Computed values

[DFT-LDA] bismuthinite (Bi2S3) [Pnma], +3% biaxial strain in the (100) plane, other dimensions held: hole mass (harmonic mean over directions) = 1.816 m_e
[r2SCAN meta-GGA] InGaS3 [P61], at 4.5 GPa (remark: doubtful: two programs disagree under PBEsol): hole mass (harmonic mean over directions) = 1.723 m_e
[rVV10] monoclinic Pb4H8N2S2 [C2/c] (remark: doubtful): hole mass (harmonic mean over directions) = 0.663 m_e
[r2SCAN meta-GGA] rhombohedral YInF6 [R-3] (remark: doubtful): hole mass (harmonic mean over directions) = 7.795 m_e